| formula | symmetry | case | functional | remark | result |
|---|---|---|---|---|---|
| HfO2-on-SiO2 dielectric stack on the (001) surface of silicon | - | O atom (bonded to 2 Si at 1.60 to 1.63 Å with an angle of 136°; 4.9 Å from the defect's centre; 1.7 Å into the amorphous SiO2 from the SiO2/HfO2 interface nearest the channel's upper face) at an O vacancy (charge 0; 0.1 Å into the amorphous HfO2 from the SiO2/HfO2 interface nearest the channel's upper face) in a stack | PBEsol ΔSCF on HSE06 geometries | atoms' shifts narrowly missed their lab check; one small model of the interface; includes a wider rearrangement of the stack; atoms move off their sites | O 1s core-level shift relative to the mean binding energy inside the defect-free amorphous SiO2 on the channel's upper face -0.10 eV; ΔEIS(O 1s) relative to the mean line in defect-free amorphous SiO2 on the channel's upper face -0.18 eV; final-state (screening) part of the O 1s shift relative to the mean line inside the amorphous SiO2 on the channel's upper face without the defect 0.08 eV |
| TaC (tantalum monocarbide) | Fm-3m | Fe_i | PBEsol on r²SCAN geometries | not checked against measurements | heat of solution of Fe from bulk iron 5.10 eV |
| near-interfacial C atom occupying one Si site in a stack of SiO2 on the polar planes of 4H-SiC | - | 0.9 Å into the amorphous SiO2 from interface 2, the C face, (000-1), of 4H-SiC against SiO2, at a site bonded to 1 C + 3 O | HISS | one site in one model; shallow levels aren't counted | energetically favored charge state across the whole 4H-SiC bandgap 0.00 e |
| sinoite (disilicon dinitride oxide) | - | B_Si, net spin 1 μB at charge 0 and 0 μB at charge -1 | DFT-HSE06 | - | generalised configuration coordinate offset ΔQ between the 0 and -1 charge states 1.12 amu^½ Å; peak atomic displacement for the 0/-1 charge-state pair 0.10 Å |